The reaction [C6H5N]H* + Mo(NMe2)4 → [C6H5N]Mo(NMe2)3* + HNMe2 (Mo(NMe2)4 = tetrakis(dimethylamido)molybdenum) at a full inhibitor layer of aniline (bound by aniline → C6H6N* + ½ H2; 2.6 per nm²), less one molecule per cell, on bare Mo(110) (1.54 nm² cell) was studied in r2SCAN+rVV10 (remark: not checked against measurements), where its reaction energy (from the separated reactants to the adsorbed products) equals -1.07 eV and its reaction energy (from the separated reactants to the separated products) equals -0.78 eV.

Within ωB97M-V//r2SCAN+rVV10, the reaction [C2H3O2]* + Ru(EtCp)2 → EtCp* + [C2H3O2]Ru(EtCp) (Ru(EtCp)2 = bis(ethylcyclopentadienyl)ruthenium) at a full inhibitor layer of acetic acid (bound by AcOH + OH* → C2H3O2* + H2O; 3.4 per nm²), less one molecule per cell, on amorphous SiO2 with 4.1 OH per nm² (1.45 nm² cell) (remark: not checked against measurements; one patch of a glass that a learned potential made; the slab has a lower form) is found to have a reaction energy (from the separated reactants to the adsorbed products) of 1.62 eV and a reaction energy (from the separated reactants to the separated products) of 2.90 eV.

Within optB88-vdW//rev-vdW-DF2, the H-transfer step from adsorbed CH3NHCCH2 to the Rh(111) surface, CH3NHCCH2* → CH2CNHCH2* + H* (remark: not checked against measurements) is found to have a reaction energy (each species adsorbed separately) of -0.02 eV.

the reaction Ta(HN(CH3)2)(N(CH3)2)2N* → Ta(N(CH3)2)2N* + HN(CH3)2* on N-terminated ε-TaN(10-11) was studied in r2SCAN+rVV10//rev-vdW-DF2 (remark: this method puts whole depositions too far uphill), where its reaction energy (each species adsorbed separately) equals -1.36 eV.

the reaction Al(EtCp)I* → AlI* + (EtCp)* on Al/Ni-terminated NiAl(110) was studied in rev-vdW-DF2 (remark: this method puts whole depositions too far uphill), where its reaction energy (each species adsorbed separately) equals 0.28 eV.

Within rev-vdW-DF2 on r2SCAN+rVV10 geometries, the reaction Si-F + H2 → Si-H + HF of one molecule with one Si-F bond in FSG (SiOF) with 7 at.% F (modeled as Si36F8O68) (lowest found in a search over such bonds) (remark: the same calculation in r2SCAN+rVV10 missed its lab check on reaction energies; the glass is a bond-switching model) is found to have a reaction energy (from the free gas and the empty glass, with the by-product removed to the gas, negative if favourable) of 1.25 eV.

Within optB88-vdW//r2SCAN+rVV10, the reaction O-H* + HfCp2Me2 → O-Hf(C5H5)2Me* + CH4 (HfCp2Me2 = bis(cyclopentadienyl)dimethylhafnium) on amorphous Ta2O5 surface with an OH density of 4.7 nm⁻² (1.27 nm² cell) (remark: not checked against measurements; one patch of a glass that a learned potential made; the slab has a lower form) is found to have a reaction energy (from the separated reactants to the adsorbed products) of -3.31 eV, a reaction energy (from the separated reactants to the separated products) of -3.01 eV and a desorption energy of the gaseous product of 0.30 eV.

Within HSE06-D3(BJ)//r2SCAN+rVV10, the reaction O-H* + Ru(EtCp)2 → O-Ru(EtCp)* + EtCpH (Ru(EtCp)2 = bis(ethylcyclopentadienyl)ruthenium) at a full inhibitor layer of (dimethylamino)trimethylsilane (bound by SiMe3(NMe2) + H* → SiC3H9* + C2H7N; 2.7 per nm²), less one molecule per cell, on OH-terminated a-WO3 (4.1 OH/nm²) as a model for tungsten native oxide (1.46 nm² cell) (remark: not checked against measurements; one patch of a glass that a learned potential made) is found to have a reaction energy (from the separated reactants to the adsorbed products) of 2.10 eV and a reaction energy (from the separated reactants to the separated products) of 1.89 eV.

Within r2SCAN+rVV10, the reaction O-H* + HfCl4 → O-HfCl3* + HCl on amorphous Al2O3 surface with an OH density of 7.2 nm⁻² (1.11 nm² cell) (remark: not checked against measurements; one patch of a glass that a learned potential made; other bonds change too; the slab has a lower form) is found to have a reaction energy (from the separated reactants to the adsorbed products) of -1.71 eV, a reaction energy (from the separated reactants to the separated products) of -1.43 eV and a desorption energy of the gaseous product of 0.29 eV.

Within r2SCAN+rVV10//rev-vdW-DF2, the reaction (Cp)* → cyclo[CCHCHCHCH]* + H* on Ni/Si-terminated NiSi(111) precovered with 13.0 Si per nm² (1.16 nm² cell) (remark: not checked against measurements) is found to have a reaction energy (each species adsorbed separately) of 0.01 eV.

Mo(HI)N* → MoN* + HI* on the Mo/N-terminated β-Mo2N(001) surface was studied in rev-vdW-DF2 (remark: this method puts whole depositions too far uphill), where its reaction energy (each species adsorbed separately) equals 0.21 eV.

Within optB88-vdW//r2SCAN+rVV10, the reaction Et2S2 → C2H5S* + C2H5S* (Et2S2 = diethyl disulfide) on Cu (111), bare (0.88 nm² cell) (remark: not checked against measurements) is found to have a reaction energy (from the separated reactants to the adsorbed products) of -2.33 eV.